r2SCAN+rVV10 gives one NH3 molecule in p-OSG (SiCOH) with 2 CH3 per 3 Si (cell composition Si27C18O45H54) (remark: not checked against measurements; the glass is a bond-switching model; in some cells what the saddle joins is unconfirmed, or one of the path's saddles is unconfirmed, so the barrier may be too low, or a lower path may be missing, or the top is approximate, as no saddle converged) an activation energy for permeation, from the gas phase to the top of the easiest path through the glass (median of 5 cells) of -0.22 eV, an E_perm incl. ZPE (top of easiest path through the glass vs. free gas, median of 5 cells) of -0.19 eV, a median diffusion activation energy ED (5 cells, maximum along the most favourable pathway through the glass, measured from the most stable site) of 0.19 eV and an E_top − E_site for diffusion, ZPE included (highest point of the easiest path through the glass above the lowest-energy site, 5-cell median) of 0.18 eV.
rev-vdW-DF2 on r2SCAN+rVV10 geometries predicts that one Kr atom in densified a-SiO2 (bottleneck geometry for a single cell: centre to nearest atom of the empty glass 2.16 Å, ring composition 9 Si and 9 O, shortest guest–glass separation Kr···O 2.62 Å) (remark: not checked against measurements; the glass is a bond-switching model) has an overall permeation barrier along the optimal minimum-energy path (MEP) through the glass, referenced to the isolated gas species of 3.12 eV and a diffusion energy barrier ΔE_diff (top of the easiest pathway through the glass, with the lowest-energy site as zero) of 2.77 eV.
r2SCAN on r2SCAN+rVV10 geometries gives one NO molecule in organosilicate glass (SiCOH) with 25% of its bridges as Si-CH2-Si (Si32C16O48H32 model) (remark: not checked against measurements; the glass is a bond-switching model; the search can miss sites where the gas takes an electron or reacts) an activation energy for permeation, from the gas phase to the top of the easiest path through the glass (median of 5 cells) of 0.56 eV.
PBE0-D3(BJ) on r2SCAN+rVV10 geometries predicts that one Xe atom in amorphous phosphosilicate with a 1:8 phosphorus-to-silicon atom ratio (represented by Si32P4O74) (at the bottleneck of one simulation cell, centered 2.83 Å from the nearest atom of the unperturbed glass, shortest guest–host contact Xe···O 3.06 Å) (remark: not checked against measurements; the glass is a bond-switching model; bonds of the glass change; the gas only turns or shifts at the saddle; counted from a lower form of the glass) has an overall permeation barrier along the optimal minimum-energy path (MEP) through the glass, referenced to the isolated gas species of 2.02 eV and a diffusion energy barrier ΔE_diff (top of the easiest pathway through the glass, with the lowest-energy site as zero) of 2.14 eV.
rev-vdW-DF2 on r2SCAN+rVV10 geometries predicts that one Ar atom in hydrogenated amorphous SiC with 42 atomic percent hydrogen (simulated as Si40C44H60) (at the bottleneck of one simulation cell, centered 1.51 Å from the nearest atom of the unperturbed glass, shortest guest–host contact Ar···H 2.16 Å) (remark: not checked against measurements; the glass is a bond-switching model) has an overall permeation barrier along the optimal minimum-energy path (MEP) through the glass, referenced to the isolated gas species of 1.30 eV and a diffusion energy barrier ΔE_diff (top of the easiest pathway through the glass, with the lowest-energy site as zero) of 1.39 eV.